{"formula": "orthorhombic NiNaF5", "sg": "P212121, orthorhombic", "xc": "DFT (r2SCAN)", "E_f [eV per atom]": -2.12}
{"formula": "SO2", "sg": "Aea2", "xc": "r2SCAN+rVV10", "E_f [eV per atom]": -1.07}